DFT results

reaction Si2H6* → SiH3SiH2* + H* on Si-terminated CoSi2(111) precovered with 2.7 Me-amd per nm², 1.49 nm² cell, Me-amd: N,N'-dimethylacetamidinate; rev-vdW-DF2 (remark: the layer has a lower arrangement that the search missed); r(Si···H) of the scissile bond in the transition structure 1.70 angstrom; ν_imag of the transition state (magnitude, slab frozen) 184 cm^-1; transition-state net Bader charge of the adsorbate -0.46 e; zero-point energy correction to the forward activation energy -0.10 eV
elementary step Si3H8(ads) + Cl(ads) → SiH3SiH2SiH2(ads) + HCl(ads) on Si-terminated Mo3Si(110) at a precoverage of 8.9 Cl nm⁻², 1.35 nm² surface supercell; rev-vdW-DF2 (remark: the barrier may be too high, as the path starts above the reactants' lowest state; the layer rearranges into a higher form than its reference, and a lower one may exist); r(Si···H) of the scissile bond in the transition structure 1.89 angstrom; d(H–Cl) at the transition state for the incipient bond 1.45 angstrom; ν_imag of the transition state (magnitude, slab frozen) 550 cm^-1; transition-state net Bader charge of the adsorbate -0.23 e; zero-point energy correction to the forward activation energy -0.09 eV